Simulation summary

Crystal & Space group & System & Theory & Remark & Result \\
\hline
Y2MnTe4 & #227 & - & r2SCAN with spin–orbit coupling & - & orbital moments (spins along [1 −1 0], Mn) 0.022 μB; orbital moments (spins along [110], Mn) 0.022 μB \\
ZnInAlO4 & #63 & Sc substitutional on Zn (Sc_Zn), optimal growth conditions for forming the defect & r2SCAN with HSE06 band edges & further charges may be stable & formation energy with Fermi level in mid gap -0.19 eV \\
Sc2TeS2 & #71 & - & r2SCAN+rVV10 & - & mean linear thermal expansion at 300 K 8.7 ppm/K; mean linear thermal expansion from 300 to 1000 K 9.4 ppm/K; fully quasi harmonic thermal expansion at 300 K 9.0 ppm/K; mean Gruneisen parameter at 300 K 0.92; thermal pressure at 300 K 1.4 MPa/K; zero point swelling 0.47 % of volume \\
MgCd2Te3 & #9 & interstitial Cd (Cd_i), optimal growth conditions for forming the defect & r2SCAN+rVV10 with HSE06 band edges & further charges may be stable & formation energy with Fermi level in mid gap 1.06 eV \\
NbSbO4 & #33 & interstitial Nb (Nb_i) & r2SCAN with HSE06 band edges & further charges may be stable & zero phonon line (hole capture at charge 0) 2.43 eV; relaxation energy (hole capture at charge 0) 0.33 eV; emission peak if radiative (hole capture at charge 0) 2.10 eV; emission width at 300 K (hole capture at charge 0) 0.45 eV \\
KIr2F11 & #140 & 193Ir Mössbauer effect & DFT-r2SCAN & - & quadrupole splitting (Ir) 0.26 mm/s; field gradient Vzz (Ir) 1.67 ×10²¹ V/m²; field gradient's asymmetry (Ir) 0.25 \\
CsNpCl6 & #2 & - & r2SCAN+rVV10 & - & net magnetic moment 0.25 μB per atom \\
ErIr3B2 & P6/mmm & electrons & DFT-HSE06 & - & Seebeck coefficient at 900 K (doping 1e+18 per cm³) -14 μV/K; Seebeck coefficient at 900 K (doping 1e+19 per cm³) -14 μV/K; Seebeck coefficient at 900 K (doping 1e+20 per cm³) -14 μV/K; Seebeck coefficient at 900 K (doping 1e+21 per cm³) -14 μV/K \\
Y2FeRh2Ir2B4 & #69 & - & DFT-r2SCAN & - & field gradient's asymmetry (Fe) 0.30 \\
α′-gallium sesquisulfide & #9 & - & DFT-r2SCAN & - & hole polaron mass 2.6 m_e \\
Hf3Fe8Al & R3m & - & r2SCAN with spin–orbit coupling & - & orbital moments (spins along c, Al) -0.004 μB; orbital moments (spins along a, Al) -0.003 μB \\
NaLiFe2P2 & #99 & - & DFT-r2SCAN & - & Neel temperature 191 K; slowest magnon speed 9.5 km/s \\